According to DFT (PBEsol), FeCo (11-20) (P-6m2, hexagonal) (8.7-Å-thick slab) has a work function of 4.21 eV. At the DFT (PBEsol) level, rutile rhodium dioxide (110) (12.7-Å-thick slab) shows a work function of 6.54 eV. According to PW91, the (110) surface of MnFePdNi (P4mm) (7.6 Å film) has a work function of 4.23 eV. At the hybrid DFT (HSE06) level, the (11-20) surface of ZrBeSi (P63/mmc) (5.6 Å film) shows a work function of 4.31 eV. At the MS2 level, CuAl2 (110) (Pmmm, orthorhombic) (4.3-Å-thick slab) shows a work function of 4.40 eV. At the vdW-DF-cx level, a sheet of HfTaSe4 (P2/m) (2 layers) shows a work function of 5.03 eV. At the DFT (PBEsol) level, Heusler SnNi2Mn (110) (Fm-3m, cubic) (8.4-Å-thick slab) shows a work function of 4.52 eV. According to DFT-LDA, an atomically thin sheet of Sn3HfSe8 (P2/m, monoclinic) (2-layer) has a work function of 6.00 eV. At the DFT (PBE) level, NiRu (10-10) (R-3m, rhombohedral) (6.0-Å-thick slab) shows a work function of 4.77 eV. At the DFT (PBEsol) level, BiGaCu2 (11-20) (P-6m2, hexagonal) (6.1-Å-thick slab) shows a work function of 4.51 eV. According to DFT (r2SCAN), a (110)-oriented slab of TaC (tantalum carbide) (slab thickness of about 8 Å) has a work function of 3.92 eV. According to DFT (PBEsol), a (0001)-oriented slab of Al (aluminum) (~7 Å thick, outermost Al replaced by Co) has a work function of 4.81 eV. According to DFT (PBE), the (100) surface of monoclinic CoGe (C2/m) (17.4 Å film) has a work function of 4.46 eV. According to DFT (PBEsol), the (010) surface of WMo (Cmmm) (8.9 Å film) has a work function of 4.85 eV. At the DFT (PBEsol) level, CuIr (11-20) (R-3m, rhombohedral) (4.0-Å-thick slab) shows a work function of 4.53 eV. According to AM05, rutile-type ruthenium dioxide (100) (11.2-Å-thick slab) has a work function of 5.58 eV. When RuO2 (tetragonal, P42/mnm) is measured, the work function is 5.2 eV. At the optB86b-vdW level, ordered RuGe0.5Si0.5 (001) (P2_1, monoclinic) (9.5-Å-thick slab) shows a work function of 4.73 eV. At the DFT (PBE) level, NbTiGe4 (010) (Amm2, orthorhombic) (7.4-Å-thick slab) shows a work function of 4.47 eV. According to PW91, TiHfN (100) (Pmn2_1, orthorhombic) (6.3-Å-thick slab) has a work function of 2.71 eV. According to DFT (PBE), NiLa2S4 (100) (I4/mmm, tetragonal) (11.7-Å-thick slab) has a work function of 5.07 eV. At the DFT (PBE) level, the (001) surface of C54 TiSi2 (Fddd) (8.6 Å film) shows a work function of 3.67 eV. When TiSi2 (Fddd) is measured, the work function is 3.95 eV. At the DFT-LDA level, the (110) facet of MoB4 (molybdenum tetraboride) (Immm, orthorhombic) (5.1-Å-thick slab) shows a work function of 5.22 eV. According to DFT (PBEsol), the (010) surface of Hf4ZnSn (C2/m) (5.4 Å film) has a work function of 3.66 eV. At the DFT (PBE) level, the (111) surface of Co (Fm-3m) (8.1 Å film) shows a work function of 5.02 eV. In the lab, Co (fcc, Fm-3m) shows a work function of 5 eV.